DFT results

the reaction N(CH3)2* → CH3NCH2* + H* on Ru(0001) was studied in harmonic transition-state theory on optB88-vdW//rev-vdW-DF2 (remark: the same calculation in rev-vdW-DF2 missed its lab check on barriers), where its log10(k1/s⁻¹), forward step, T = 200 °C equals 8.9, its log10(k1/s⁻¹), forward step, T = 300 °C equals 9.6, its log10(k1/s⁻¹), forward step, T = 400 °C equals 10.1 and its log10 of the reverse rate constant in s⁻¹ at 300 °C, per site at unit coverages equals 6.3.
Within harmonic transition-state theory on optB88-vdW//rev-vdW-DF2, SiH3I* dissociation to SiH2I* and H* on C54-phase TiSi2(131) with mixed Si/Ti termination (indexed with a < b < c) (remark: the same calculation in rev-vdW-DF2 missed its lab check on barriers; it probably has a faster way to split) is found to have a log10(k1/s⁻¹), forward step, T = 200 °C of 13.0, a log10(k1/s⁻¹), forward step, T = 300 °C of 13.0, a log10(k1/s⁻¹), forward step, T = 400 °C of 13.0, a log10 of the reverse rate constant in s⁻¹ at 300 °C, per site at unit coverages of 8.6 and a log10 of the reactive sticking coefficient at 300 °C of 0.0.